Q: What does PBEsol at r2SCAN's lattice give for a defect pair of an O vacancy defect and a C dopant on an O site in hafnium oxide (Pca2_1, orthorhombic) (defect charge -2, O site with CN = 4, C1 point symmetry)?
A: The mean distance from C to 4 Hf neighbours (for the defect's C) is 2.112 Å.